Relaxed structures from a DFT study of Fe on Ga's site near the interface of amorphous Al2O3 on amorphous InGa3Zn2O8

They can include metastable forms and reference structures, such as a clean host or a free molecule. Learned potentials proposed many of the starting structures, and made any amorphous part.

A periodic cell (Al52FeGa29In10O158Zn20, charge -1, net moment 4 μB), relaxed in HSE06:
270
Lattice="11 0 0 0 11 0 0 0 25.3497" pbc="T T T"
Ga 8.371 3.929 0.218
O 7.865 9.354 0.223
O 0.279 9.894 0.272
In 2.527 3.89 0.395
Zn 7.532 0.298 0.694
Zn 3.594 0.68 0.673
O 5.622 7.183 0.725
Ga 5.541 5.234 0.943
Ga 9.581 9.077 0.922
Ga 3.429 7.323 0.985
O 3.683 5.457 1.114
O 8.94 5.482 1.148
O 5.783 3.179 1.194
In 10.969 6.183 1.238
O 1.505 7.709 1.177
O 8.982 2.85 1.593
O 0.336 0.986 1.732
O 2.965 2.303 1.67
Zn 10.929 2.873 1.654
O 3.275 10.124 1.746
Zn 1.433 9.692 1.886
O 8.975 10.534 2.138
O 6.277 0.345 2.187
O 0.73 4.478 2.34
O 9.866 7.792 2.322
Ga 6.041 2.09 2.609
O 3.918 7.813 2.745
O 5.979 5.505 2.782
Zn 8.295 6.404 2.773
Ga 10.28 0.38 3.132
O 7.24 7.994 3.104
Zn 8.688 3.655 3.279
Ga 5.602 7.285 3.304
Ga 2.817 2.018 3.453
Ga 3.835 9.88 3.459
In 7.278 10.001 3.47
O 0.367 9.836 3.587
O 4.647 2.532 3.85
O 7.279 2.433 3.928
Zn 4.764 4.569 3.901
O 0.943 6.732 3.877
Ga 10.701 8.079 3.956
O 2.848 0.358 4.136
Ga 1.252 4.821 4.074
O 9.995 1.832 4.279
O 8.677 5.224 4.302
Zn 2.796 7.136 4.297
O 5.408 9.75 4.379
O 1.753 2.959 4.567
O 3.093 5.209 4.65
O 8.618 10.663 4.943
O 2.945 8.921 5.005
O 5.114 7.213 5.13
Zn 1.585 10.338 5.127
Ga 8.29 1.502 5.208
Ga 5.462 2.442 5.561
O 5.89 4.247 5.61
O 9.996 8.004 5.613
O 0.508 4.697 5.809
Zn 10.675 2.914 5.876
Ga 4.602 8.844 5.961
O 6.621 1.137 6.096
In 7.786 4.967 6.206
Zn 4.786 5.856 6.4
O 8.733 2.837 6.49
In 2.417 3.854 6.517
Zn 10.729 6.336 6.593
O 4.029 2.439 6.729
In 9.096 9.556 6.702
O 0.548 10.286 6.695
O 4.517 10.441 6.971
O 7.068 9.169 7.207
O 0.942 2.477 7.443
O 1.329 7.067 7.442
Ga 6.284 10.81 7.382
O 9.18 5.681 7.456
O 6.289 6.012 7.633
O 3.605 5.087 7.712
Zn 1.45 0.589 7.796
O 4.206 8.048 7.764
Ga 0.83 8.742 7.792
O 8.852 0.253 8.081
Ga 4.425 1.924 8.442
O 10.079 8.785 8.44
In 8.034 2.219 8.487
Ga 3.839 9.787 8.648
O 6.113 1.175 8.681
Zn 2.865 6.694 8.695
In 6.16 7.818 8.773
O 3.139 0.736 8.88
Ga 5.432 4.835 8.935
O 2.013 9.543 8.895
O 7.104 3.993 9.037
Ga 0.361 2.767 9.221
Zn 8.735 5.162 9.249
O 9.633 3.218 9.521
O 4.471 3.306 9.635
O 5.473 9.712 9.586
O 0.261 0.893 9.671
O 1.617 3.967 9.828
Ga 9.596 10.968 9.781
O 4.825 6.297 9.943
O 7.763 7.276 9.945
Ga 9.467 7.92 9.95
O 10.058 6.239 10.338
Zn 1.924 0.074 10.379
Zn 6.263 0.256 10.556
O 8.208 1.013 10.559
O 2.06 6.942 10.582
Ga 3.082 3.353 10.837
O 9.865 9.511 10.935
In 0.728 5.427 11.155
O 2.982 9.811 11.324
O 2.431 1.765 11.524
In 9.145 2.577 11.681
Ga 4.511 6.308 11.782
Zn 7.86 6.309 11.827
Ga 2.233 8.27 11.873
O 5.294 1.046 12.031
O 10.981 3.554 11.973
O 3.572 4.644 12.056
O 8.22 4.414 12.172
Zn 3.699 0.136 12.537
O 6.101 6.753 12.486
O 10.345 1.094 12.814
O 8.579 7.893 12.807
Ga 9.919 9.108 12.797
Ga 1.116 1.557 12.85
O 3.529 7.458 12.935
O 0.69 8.339 12.99
O 0.631 5.649 13.27
Fe 6.713 8.444 13.431
Ga 6.264 1.6 13.484
O 2.017 0.086 13.55
O 8.095 2.053 13.659
O 6.037 3.488 13.692
Al 0.062 4.06 13.687
Al 7.802 4.022 13.85
Zn 4.229 4.084 13.768
O 6.605 10.392 13.831
O 1.304 2.876 14.081
Al 0.739 7.059 14.26
O 9.739 10.041 14.381
Ga 9.469 0.95 14.59
O 9.563 4.024 14.602
O 7.511 5.56 14.812
Al 3.803 7.492 14.769
O 4.237 5.686 14.986
O 5.731 7.644 15.128
O 3.384 9.28 15.099
O 2.137 6.789 15.241
Al 2.042 10.475 15.183
O 5.561 1.397 15.264
O 10.345 7.291 15.278
O 3.32 3.433 15.524
Al 6.532 10.916 15.476
Al 5.898 5.839 15.611
Al 8.781 6.503 15.716
O 10.58 1.915 15.899
Al 1.495 2.533 15.856
Al 2.608 5.136 15.876
Al 9.966 9.007 15.853
O 8.17 0.35 16.009
O 2.319 0.971 16.062
O 0.893 4.293 16.135
O 8.32 8.233 16.101
O 0.68 9.668 16.053
Al 4.83 2.741 16.216
Al 9.899 3.588 16.392
O 5.849 4.175 16.51
O 5.763 9.811 16.564
Al 6.624 8.221 16.715
Al 4.1 9.333 16.736
O 9.078 5.207 16.93
O 8.174 2.901 16.953
O 4.126 7.647 17.083
O 6.79 6.393 17.165
Al 7.397 4.46 17.337
Al 8.097 1.256 17.523
O 2.716 5.323 17.626
O 2.942 10.199 17.625
O 4.38 1.985 17.71
O 1.636 2.542 17.824
Al 1.179 9.624 17.792
Al 2.768 1.029 17.93
O 10.402 3.478 18.226
Al 1.26 4.364 18.218
Al 2.953 6.985 18.18
O 1.493 7.962 18.247
O 10.307 9.13 18.198
O 6.641 0.647 18.334
O 6.94 8.552 18.454
O 0.992 0.214 18.617
O 9.469 0.852 18.553
Al 0.037 1.826 18.575
O 0.214 5.753 18.597
Al 7.352 6.858 18.918
Al 9.565 5.074 18.956
Al 10.844 7.455 18.973
O 7.604 4.793 19.073
O 9.089 6.875 19.109
Al 5.229 1.566 19.227
Al 6.482 10.08 19.363
Al 9.562 10.267 19.378
O 3.503 0.917 19.684
O 4.841 9.367 19.679
O 3.555 6.823 19.812
O 1.962 4.271 20.043
O 6.058 2.93 20.139
O 6.065 6.457 20.084
O 8.053 10.068 20.233
O 0.574 1.896 20.29
Al 1.081 0.152 20.499
Al 6.253 4.718 20.504
O 5.838 0.485 20.631
Al 5.01 7.837 20.649
O 2.192 9.737 20.607
O 9.874 4.707 20.685
O 0.286 7.496 20.694
Al 3.866 10.459 20.688
Al 3.026 5.492 20.807
O 10.526 10.346 20.814
Al 1.414 3.064 21.223
O 4.461 4.611 21.388
Al 6.668 1.843 21.476
Al 0.146 5.824 21.528
Al 1.827 8.141 21.538
O 6.343 8.567 21.657
O 1.903 6.249 21.935
O 3.688 8.22 21.898
Al 7.7 9.564 21.895
O 8.341 2.349 21.985
O 7.275 4.886 22.029
Al 8.962 4.225 22.147
O 2.779 2.455 22.246
O 1.112 0.385 22.299
O 0.52 3.993 22.394
O 4.016 10.941 22.487
Al 4.226 3.394 22.649
Al 10.723 10.172 22.608
O 9.189 9.053 22.728
O 5.716 2.459 22.846
O 9.883 6.032 22.773
O 7.206 0.085 22.868
Al 2.581 0.834 23.043
O 0.905 8.816 23.046
Al 6.654 5.771 23.439
Al 8.523 1.348 23.461
O 5.087 6.401 23.455
Al 9.334 7.47 23.545
Al 4.3 7.923 23.489
Al 5.475 10.806 23.52
O 10.03 0.477 23.881
O 9.328 3.781 23.942
O 7.665 7.104 24.04
Al 0.092 3.977 24.06
O 5.458 9.153 24.165
O 4.11 3.481 24.411
O 2.966 8.024 24.643
O 2.16 0.568 24.698
Al 5.769 2.591 24.761
O 6.697 4.583 24.825
Al 1.129 8.384 24.781
O 5.178 0.863 24.901
O 7.586 1.906 24.865
O 0.971 5.153 25.015
O 10.341 7.701 24.991
O 0.564 2.6 25.064
Al 6.654 8.184 25.058
Al 0.445 0.754 25.214

A periodic cell (Al52FeGa29In10O158Zn20, charge +4, net moment 1 μB), relaxed in HSE06:
270
Lattice="11 0 0 0 11 0 0 0 25.3497" pbc="T T T"
Ga 8.396 3.854 0.205
O 7.918 9.347 0.228
O 0.347 9.893 0.3
In 2.598 3.882 0.43
Zn 7.636 0.332 0.661
Zn 3.656 0.623 0.72
O 5.657 7.137 0.659
Ga 9.652 9.069 0.897
Ga 5.59 5.204 0.995
O 9.014 5.431 0.994
Ga 3.505 7.312 1.062
O 5.853 3.174 1.217
O 3.737 5.441 1.164
In 0.03 6.17 1.162
O 1.576 7.702 1.21
O 9.12 2.724 1.468
Zn 0.051 2.861 1.639
O 3.042 2.263 1.683
O 0.471 0.975 1.777
O 3.351 10.035 1.755
Zn 1.496 9.657 1.945
O 6.346 0.338 2.121
O 9.067 10.514 2.106
O 0.806 4.499 2.261
O 9.898 7.746 2.259
Ga 6.015 2.047 2.631
Zn 8.334 6.328 2.62
O 4.027 7.758 2.84
O 6.004 5.456 2.856
Ga 10.369 0.333 3.119
O 7.292 7.888 3.146
Zn 8.801 3.373 3.195
In 7.343 9.924 3.311
Ga 2.782 1.924 3.45
Ga 5.668 7.196 3.504
Ga 3.888 9.801 3.48
O 0.412 9.795 3.638
O 7.268 2.388 3.945
O 4.622 2.465 3.889
Zn 4.72 4.491 3.883
O 0.999 6.775 3.921
Ga 10.697 8.05 3.905
Ga 1.222 4.868 4.007
O 8.837 5.058 4.029
O 2.845 0.264 4.151
O 9.91 1.738 4.24
O 5.516 9.768 4.332
Zn 2.858 7.108 4.417
O 1.661 2.917 4.478
O 3.064 5.156 4.587
O 8.531 10.56 4.93
O 3.158 8.864 5.104
Ga 8.175 1.362 5.229
Zn 1.691 10.127 5.214
O 5.239 7.153 5.359
O 9.859 7.924 5.495
Ga 5.372 2.349 5.623
Zn 10.734 2.814 5.662
O 5.879 4.173 5.678
O 0.384 4.689 5.701
In 7.886 4.724 5.794
Ga 4.94 8.961 5.936
O 6.538 1.083 6.202
O 8.703 2.769 6.426
In 2.338 3.846 6.378
Zn 10.578 6.305 6.473
Zn 4.874 5.68 6.583
In 8.754 9.273 6.555
O 3.892 2.378 6.732
O 0.756 10.137 6.847
O 6.751 8.941 7.056
O 8.822 5.821 7.188
O 4.548 10.249 7.233
O 0.923 2.457 7.27
O 3.316 5.152 7.55
O 0.98 7.158 7.511
Zn 1.501 0.647 7.639
Ga 6.332 10.774 7.702
O 8.321 0.118 7.976
Ga 0.542 8.783 8.08
O 6 5.819 8.152
In 7.927 2.257 8.354
Zn 2.587 6.659 8.417
O 9.685 8.954 8.447
Ga 4.254 1.899 8.451
O 3.973 8.021 8.714
O 5.981 1.377 8.764
In 6.063 7.803 8.8
O 3.013 0.575 8.904
Ga 0.213 2.659 8.992
Zn 8.639 5.296 8.993
Ga 3.97 9.836 9.114
O 0.024 0.809 9.236
O 9.596 3.4 9.193
Ga 5.58 4.684 9.517
O 5.856 9.902 9.543
O 7.237 3.889 9.646
Ga 9.411 10.877 9.55
O 4.3 3.327 9.652
O 1.034 9.171 9.803
O 1.464 3.698 9.856
O 10.04 6.315 10.044
O 7.624 7.257 10.01
Ga 9.305 7.97 10.008
Zn 1.584 0.079 10.416
O 8.245 1.188 10.39
O 2.114 6.536 10.43
Zn 6.424 0.436 10.641
Ga 2.929 3.17 10.876
In 0.435 5.182 10.938
O 5.292 5.936 10.898
O 3.222 9.748 10.935
O 9.324 9.565 10.969
Ga 1.961 8.341 11.209
In 8.646 3.047 11.254
O 2.642 1.538 11.541
Ga 3.59 6.104 11.505
Zn 7.114 6.339 11.651
O 0.26 0.302 11.947
O 10.551 3.406 11.865
O 3.244 4.425 12.172
O 5.527 0.848 12.285
O 8.056 4.798 12.257
Ga 10.404 9.818 12.468
Zn 3.999 10.669 12.48
O 3.007 7.439 12.616
O 0.547 8.323 12.591
Ga 1.504 1.191 12.94
O 7.588 7.851 12.936
O 0.502 5.452 13.023
O 5.106 8.817 13.023
O 8.202 1.823 13.508
Al 10.873 3.873 13.532
Ga 6.341 1.732 13.648
Zn 4.407 4.35 13.714
O 2.449 10.822 13.69
O 6.17 3.582 13.758
Al 0.668 6.973 13.803
Fe 6.522 8.744 13.761
Al 7.778 4.372 13.928
O 0.982 2.546 14.001
O 7.015 10.205 14.091
O 9.837 10.26 14.207
Al 3.501 7.47 14.305
O 4.642 6.152 14.497
O 9.436 4.032 14.559
Ga 9.201 0.967 14.802
O 2.025 6.606 14.929
O 10.302 7.334 14.854
O 7.48 5.758 14.996
O 3.467 9.001 15.166
O 3.364 3.751 15.327
O 6.243 8.013 15.29
O 5.528 1.597 15.366
Al 2.295 10.382 15.397
Al 10.161 9.038 15.472
Al 8.862 6.652 15.744
Al 1.174 2.395 15.816
Al 2.229 5.059 15.785
O 0.681 4.188 15.872
Al 5.779 6.233 15.858
O 2.262 1.046 16.022
O 10.385 1.904 15.998
O 0.729 9.632 16.034
O 8.07 0.462 16.189
Al 4.739 3.059 16.234
O 8.694 8.414 16.251
Al 9.873 3.739 16.361
Al 6.306 0.476 16.46
O 5.745 4.503 16.611
Al 4.22 9.062 16.774
O 5.776 9.873 16.808
O 8.169 3.133 16.872
O 9.212 5.381 16.943
Al 7.057 8.545 16.912
O 4.344 7.342 17.068
Al 7.419 4.706 17.277
O 6.975 6.655 17.257
O 2.964 10.154 17.332
O 2.536 5.267 17.501
Al 8.275 1.557 17.611
O 4.289 2.152 17.657
O 1.565 2.589 17.755
Al 1.183 9.591 17.811
Al 2.749 1.079 17.86
O 6.617 1.145 18.082
Al 3.011 6.848 18.12
O 10.394 3.521 18.239
O 1.604 7.909 18.192
Al 1.272 4.31 18.403
O 10.493 9.148 18.481
O 1.103 0.24 18.573
O 9.526 0.906 18.629
Al 0.069 1.849 18.601
O 7.203 8.677 18.657
O 0.295 5.735 18.791
Al 9.592 5.083 19.021
Al 10.937 7.459 19.009
O 7.657 4.867 19.051
Al 7.461 6.901 19.053
Al 5.224 1.681 19.171
O 9.203 6.89 19.269
Al 9.604 10.313 19.484
O 3.526 0.92 19.564
O 4.774 9.252 19.624
O 3.609 6.71 19.748
Al 6.494 9.8 19.857
O 2.069 4.171 20.058
O 6.119 6.468 20.144
O 6.089 2.911 20.193
O 0.634 1.904 20.281
O 8.135 10.305 20.392
Al 1.149 0.164 20.501
O 5.814 0.437 20.458
Al 6.266 4.697 20.54
Al 4.958 7.756 20.642
O 2.268 9.758 20.592
Al 3.943 10.512 20.607
O 9.893 4.624 20.732
Al 3.076 5.436 20.776
O 0.392 7.49 20.812
O 10.623 10.352 20.884
Al 1.527 2.977 21.275
O 4.486 4.604 21.4
O 6.44 8.759 21.4
Al 6.706 1.7 21.521
Al 0.122 5.659 21.622
Al 1.93 8.293 21.638
O 1.843 6.31 21.776
O 8.379 2.319 21.917
O 3.728 8.138 21.928
O 7.301 4.867 22.038
Al 7.817 9.661 22.024
Al 8.906 4.109 22.106
O 1.205 0.451 22.291
O 2.897 2.417 22.257
O 0.69 4.017 22.396
O 4.089 10.911 22.428
Al 4.308 3.39 22.677
Al 10.805 10.25 22.676
O 7.145 0.146 22.808
O 5.767 2.436 22.848
O 9.284 9.06 22.785
O 9.911 5.958 22.851
Al 2.686 0.806 23.069
O 1.016 8.897 23.088
O 5.156 6.389 23.325
Al 8.771 1.653 23.532
Al 6.709 5.753 23.464
Al 4.354 7.876 23.542
Al 5.501 10.806 23.536
Al 9.392 7.446 23.575
O 10.121 0.534 23.908
O 9.416 3.529 23.85
O 7.703 7.127 23.997
Al 0.182 3.924 24.055
O 5.554 9.118 24.085
O 4.175 3.5 24.427
O 2.249 0.491 24.706
O 3.032 7.986 24.675
O 7.615 1.937 24.848
Al 5.798 2.578 24.773
O 6.755 4.565 24.823
Al 1.223 8.409 24.83
O 5.19 0.857 24.899
O 1.045 5.136 24.958
O 10.441 7.704 24.969
O 0.695 2.572 25.058
Al 6.713 8.178 25.067
Al 0.563 0.737 25.264

A periodic cell (Al52FeGa29In10O158Zn20, charge -2, net moment 3 μB), relaxed in HSE06:
270
Lattice="11 0 0 0 11 0 0 0 25.3497" pbc="T T T"
Ga 8.374 3.946 0.214
O 7.873 9.361 0.203
O 0.284 9.896 0.258
In 2.521 3.895 0.407
Zn 7.565 0.314 0.707
Zn 3.595 0.677 0.677
O 5.605 7.181 0.68
Ga 5.537 5.234 0.943
Ga 9.585 9.08 0.914
Ga 3.44 7.333 0.978
O 3.681 5.464 1.105
O 8.95 5.499 1.122
O 5.782 3.185 1.186
In 10.983 6.187 1.245
O 1.513 7.715 1.165
O 8.983 2.859 1.577
O 0.336 0.978 1.73
O 2.97 2.298 1.663
Zn 10.929 2.865 1.658
O 3.28 10.105 1.726
Zn 1.43 9.701 1.886
O 8.98 10.544 2.114
O 6.277 0.35 2.172
O 0.762 4.467 2.313
O 9.868 7.799 2.309
Ga 6.04 2.094 2.606
O 3.929 7.809 2.742
O 5.98 5.516 2.772
Zn 8.295 6.402 2.759
Ga 10.274 0.378 3.144
O 7.238 8.004 3.057
Zn 8.719 3.633 3.293
Ga 5.61 7.291 3.324
Ga 3.839 9.869 3.445
Ga 2.822 2.018 3.451
In 7.282 10.008 3.465
O 0.368 9.835 3.583
O 4.647 2.533 3.845
O 0.939 6.725 3.834
O 7.281 2.438 3.916
Zn 4.771 4.574 3.905
Ga 10.698 8.074 3.951
O 2.852 0.348 4.113
Ga 1.258 4.814 4.061
O 9.987 1.867 4.252
O 8.685 5.231 4.282
Zn 2.785 7.135 4.287
O 5.412 9.737 4.365
O 1.755 2.959 4.558
O 3.093 5.219 4.641
O 8.651 10.674 4.912
O 2.954 8.913 4.999
O 5.142 7.209 5.141
Zn 1.595 10.333 5.125
Ga 8.288 1.508 5.204
Ga 5.456 2.442 5.564
O 5.888 4.248 5.605
O 9.998 7.997 5.609
O 0.505 4.707 5.792
Zn 10.668 2.924 5.878
Ga 4.613 8.841 5.96
O 6.617 1.123 6.072
In 7.796 4.975 6.191
Zn 4.796 5.852 6.41
O 8.721 2.848 6.485
In 2.414 3.866 6.521
Zn 10.731 6.336 6.595
O 4.018 2.435 6.726
In 9.102 9.561 6.696
O 0.565 10.28 6.7
O 4.521 10.439 6.966
O 7.067 9.164 7.193
O 0.931 2.49 7.441
Ga 6.293 10.811 7.378
O 9.183 5.682 7.464
O 1.331 7.061 7.45
O 6.302 6.001 7.643
O 3.615 5.088 7.725
Zn 1.453 0.61 7.774
O 4.213 8.042 7.757
Ga 0.838 8.74 7.8
O 8.837 0.252 8.08
Ga 4.415 1.919 8.44
O 10.083 8.791 8.446
In 8.026 2.23 8.487
Ga 3.843 9.782 8.641
O 6.108 1.175 8.677
Zn 2.871 6.698 8.699
In 6.169 7.819 8.768
O 3.129 0.725 8.875
Ga 5.432 4.832 8.946
O 2.028 9.506 8.922
O 7.101 3.994 9.098
Ga 0.355 2.763 9.221
Zn 8.73 5.159 9.251
O 9.629 3.22 9.533
O 4.466 3.296 9.642
O 5.469 9.707 9.593
O 0.255 0.888 9.676
O 1.613 3.964 9.836
Ga 9.587 10.961 9.78
Ga 9.471 7.919 9.948
O 4.824 6.302 9.95
O 7.76 7.29 9.965
Zn 1.909 0.05 10.366
O 10.047 6.235 10.359
Zn 6.263 0.253 10.553
O 8.201 1.004 10.572
O 2.063 6.937 10.599
Ga 3.078 3.35 10.839
O 9.864 9.504 10.949
In 0.726 5.423 11.154
O 2.971 9.818 11.349
O 2.433 1.761 11.536
In 9.135 2.577 11.674
Ga 4.512 6.31 11.784
Zn 7.863 6.307 11.824
Ga 2.231 8.27 11.88
O 5.297 1.048 12.04
O 10.981 3.542 11.98
O 3.57 4.644 12.062
O 8.226 4.413 12.195
Zn 3.681 0.166 12.528
O 6.102 6.741 12.502
O 10.334 1.1 12.833
Ga 1.105 1.565 12.847
O 8.586 7.872 12.845
Ga 9.916 9.1 12.803
O 3.531 7.458 12.945
O 0.692 8.339 13.009
O 0.625 5.644 13.279
Fe 6.716 8.436 13.436
Ga 6.262 1.602 13.489
O 2.006 0.099 13.563
O 8.088 2.055 13.682
O 6.033 3.488 13.715
Al 0.053 4.056 13.685
Zn 4.225 4.084 13.767
O 6.609 10.379 13.84
Al 7.801 4.015 13.864
O 1.293 2.877 14.094
Al 0.739 7.053 14.266
O 9.736 10.036 14.39
Ga 9.468 0.946 14.595
O 9.565 4.026 14.619
O 7.509 5.551 14.831
Al 3.802 7.49 14.769
O 4.234 5.682 14.996
O 5.728 7.638 15.139
O 3.378 9.277 15.11
O 2.137 6.785 15.25
Al 2.037 10.475 15.185
O 5.56 1.39 15.272
O 10.351 7.286 15.296
O 3.318 3.428 15.53
Al 6.533 10.909 15.479
Al 5.894 5.835 15.62
Al 8.784 6.498 15.718
O 10.579 1.912 15.918
Al 1.493 2.53 15.863
Al 2.611 5.133 15.883
Al 9.964 9.003 15.857
O 8.169 0.345 16.017
O 2.317 0.968 16.072
O 8.318 8.225 16.109
O 0.678 9.668 16.062
Al 4.829 2.737 16.218
O 0.898 4.292 16.159
Al 9.897 3.586 16.401
O 5.843 4.172 16.523
O 5.762 9.807 16.57
Al 6.62 8.216 16.721
Al 4.098 9.331 16.743
O 9.076 5.207 16.941
O 8.17 2.9 16.96
O 4.129 7.648 17.097
O 6.783 6.389 17.176
Al 7.394 4.461 17.342
Al 8.093 1.254 17.527
O 2.721 5.322 17.633
O 2.941 10.197 17.635
O 4.378 1.982 17.713
O 1.637 2.54 17.833
Al 1.18 9.623 17.797
Al 2.768 1.027 17.934
O 10.399 3.477 18.232
Al 1.257 4.364 18.213
Al 2.952 6.984 18.185
O 1.492 7.96 18.249
O 10.306 9.129 18.203
O 6.639 0.644 18.337
O 6.941 8.55 18.46
O 0.987 0.213 18.619
O 9.467 0.854 18.556
Al 0.036 1.826 18.574
O 0.211 5.754 18.595
Al 7.35 6.855 18.923
Al 9.564 5.073 18.957
Al 10.842 7.454 18.976
O 7.604 4.791 19.078
O 9.088 6.874 19.116
Al 5.227 1.561 19.229
Al 6.48 10.076 19.37
Al 9.564 10.27 19.38
O 3.499 0.914 19.689
O 4.835 9.365 19.672
O 3.552 6.824 19.817
O 1.956 4.274 20.044
O 6.061 2.924 20.136
O 6.06 6.452 20.084
O 8.055 10.076 20.232
O 0.571 1.897 20.29
Al 1.08 0.154 20.5
Al 6.249 4.712 20.504
O 5.835 0.48 20.629
Al 5.01 7.837 20.648
O 2.185 9.735 20.6
O 9.876 4.705 20.684
O 0.287 7.492 20.695
Al 3.86 10.45 20.689
Al 3.024 5.49 20.808
O 10.526 10.349 20.816
Al 1.412 3.065 21.223
O 4.457 4.6 21.376
Al 6.669 1.836 21.477
Al 0.148 5.821 21.533
Al 1.826 8.143 21.538
O 6.351 8.575 21.635
O 1.906 6.252 21.937
O 3.689 8.238 21.892
Al 7.703 9.57 21.893
O 8.341 2.35 21.977
O 7.275 4.886 22.024
Al 8.96 4.226 22.144
O 2.778 2.458 22.243
O 1.117 0.387 22.296
O 0.523 3.998 22.393
O 4.014 10.944 22.482
Al 4.224 3.396 22.65
Al 10.724 10.176 22.611
O 9.19 9.055 22.723
O 5.714 2.462 22.84
O 9.877 6.034 22.767
O 7.204 0.094 22.856
Al 2.583 0.838 23.045
O 0.908 8.819 23.039
Al 6.652 5.775 23.432
O 5.084 6.402 23.398
Al 8.526 1.357 23.459
Al 9.334 7.472 23.544
Al 4.303 7.925 23.482
Al 5.474 10.815 23.517
O 10.029 0.48 23.872
O 9.327 3.776 23.931
O 7.661 7.11 24.027
Al 0.092 3.974 24.061
O 5.465 9.157 24.146
O 4.107 3.489 24.407
O 2.969 8.025 24.629
O 2.162 0.57 24.696
Al 5.766 2.595 24.761
O 6.696 4.589 24.816
Al 1.134 8.386 24.777
O 5.165 0.872 24.888
O 7.581 1.907 24.856
O 0.97 5.157 25.003
O 10.347 7.704 24.98
O 0.56 2.596 25.058
Al 6.659 8.195 25.052
Al 0.448 0.754 25.218
